Computed values

DFT (PBEsol) predicts that I2Li4Se2Sr in P4/mmm (under uniaxial strain of +1% in the [110] direction) has a mh* (harmonic average over directions) of 0.664 mₑ, an E_strain of 0.350 meV/atom and an applied uniaxial stress (σ > 0 for tension) of 0.419 GPa.

DFT (PBEsol) gives theta-Al2O3 (+1.6% biaxial strain parallel to (001), zero out-of-plane strain) a mh* (harmonic average over directions) of 4.575 mₑ, an E_strain of 6.527 meV/atom and an avg. in-plane stress (+ = tension) of 6.840 GPa.

DFT (PBEsol) predicts that I2O5 in P2_1/c (-1.5% isotropic strain within the (010) plane) (remark: doubtful) has a mh* (harmonic average over directions) of 2.736 mₑ.

RPBE gives ilmenite-type CdO3Sn (fixed CaSnO3 cell) (remark: doubtful) a mh* (harmonic average over directions) of 2.645 mₑ.

DFT (PBEsol) predicts that GaInO3 in R-3 (-0.5% isotropic strain within the (0001) plane) has a mh* (harmonic average over directions) of 1.709 mₑ, an E_strain of 0.753 meV/atom and an avg. in-plane stress (+ = tension) of -1.905 GPa.

DFT (PBEsol) predicts that HfO8TiZr2 in Immm (+1.6% isotropic strain within the (001) plane) has a mh* (harmonic average over directions) of 1.999 mₑ, an E_strain of 10.45 meV/atom and an avg. in-plane stress (+ = tension) of 8.766 GPa.

DFT-LDA gives Zn6SnO8 in Fm-3m a mh* (harmonic average over directions) of 0.797 mₑ, a Voigt–Reuss–Hill shear modulus of 65.16 GPa, a Hill Young's modulus EH of 173.2 GPa, a C11 of 229.9 GPa and a C12 of 137.8 GPa.

DFT (PBEsol) predicts that MgCdSn2O6 in R3 (+1% biaxial strain in the (0001) plane, other dimensions held) has a mh* (harmonic average over directions) of 2.235 mₑ, an E_strain of 2.702 meV/atom and an avg. in-plane stress (+ = tension) of 3.911 GPa.

DFT (PBE) gives MoNa2O6Zr in R3 (remark: doubtful) a mh* (harmonic average over directions) of 4.065 mₑ.

r2SCAN meta-GGA predicts that LaScAl2O6 in P-3m1 has a mh* (harmonic average over directions) of 1.742 mₑ.

DFT (PBE) predicts that Al2Ga2GeO8 in C2/m has a mh* (harmonic average over directions) of 3.550 mₑ.

DFT (PBE) gives a sheet of Bi2SbScSe2Te4 (ε_biax = +6% in plane) a mh* (harmonic average over directions) of 1.022 mₑ, an E_strain of 43.30 meV/atom and a mean in-plane 2D stress (positive = tensile) of 3.198 N/m.

LAK gives MgSe in P6_3mc a mh* (harmonic average over directions) of 0.679 mₑ.

r2SCAN meta-GGA gives O3SnZn in R32 (external pressure of 2.5 GPa) a mh* (harmonic average over directions) of 1.678 mₑ.

rSCAN predicts that Li2TaNbO6 in C2 (+2% uniaxial strain along [001]) (remark: doubtful) has a mh* (harmonic average over directions) of 1.564 mₑ.

DFT (PBE) gives O4SiTi in Cmmm a mh* (harmonic average over directions) of 1.895 mₑ, a Voigt–Reuss–Hill shear modulus of 144.5 GPa and a Hill Young's modulus EH of 359.9 GPa.

DFT (PBEsol) gives InN5Sc2Y2 in R3m a mh* (harmonic average over directions) of 0.412 mₑ.

DFT (PBE) gives Ti5SiN8 in I-4 (+2% uniaxial strain along [100], other dimensions held) (remark: doubtful) a mh* (harmonic average over directions) of 1.472 mₑ.

GLLB-SC gives AlAs3Ga2 in Imm2 (+1% isotropic strain within the (001) plane) a mh* (harmonic average over directions) of 0.166 mₑ.

r2SCAN meta-GGA gives Ge2Si3 in C2/m a mh* (harmonic average over directions) of 0.174 mₑ.

DFT (PBEsol) gives AlGa2InO6 in R3 (under uniaxial strain of +3% in the [1-100] direction) (remark: doubtful) a mh* (harmonic average over directions) of 1.978 mₑ.

DFT (PBEsol) gives LaMg4NaSb4 in P2/m a mh* (harmonic average over directions) of 0.238 mₑ, a Voigt–Reuss–Hill shear modulus of 24.36 GPa and a Hill Young's modulus EH of 60.96 GPa.

DFT (PBE) gives Rb4GaVF12 in P-3m1 (-1.5% uniaxial strain along [0001]) (remark: doubtful) a mh* (harmonic average over directions) of 6.521 mₑ.

DFT (PBEsol) gives KH2PO3Te in Cm (remark: doubtful) a mh* (harmonic average over directions) of 1.626 mₑ.

DFT (PBEsol) gives C5Si4Sn in I-4m2 (remark: doubtful) a mh* (harmonic average over directions) of 0.531 mₑ.

DFT (PBE) gives ScGaBN3 in P-3m1 a mh* (harmonic average over directions) of 1.073 mₑ.

r2SCAN+rVV10 predicts that a sheet of Ge5S3Se5Sn3 has a mh* (harmonic average over directions) of 0.343 mₑ.

DFT (PBE) gives Bi2O6W in Cmce (under uniaxial strain of +2% in the [001] direction) (remark: doubtful) a mh* (harmonic average over directions) of 1.865 mₑ.

DFT (PBEsol) gives BiLi2O6Sb in R3 (-1.6% isotropic strain within the (0001) plane) (remark: doubtful) a mh* (harmonic average over directions) of 4.088 mₑ.

r2SCAN meta-GGA gives GeO4Ti in P-42_1m a mh* (harmonic average over directions) of 1.638 mₑ.

PBE+D3(BJ) predicts that GeSi5N8 in Pm (+1.5% biaxial strain in the (001) plane) has a mh* (harmonic average over directions) of 1.020 mₑ.

DFT (PBEsol) predicts that Ca2O6SnZr in P4/mmm (remark: doubtful) has a mh* (harmonic average over directions) of 1.376 mₑ.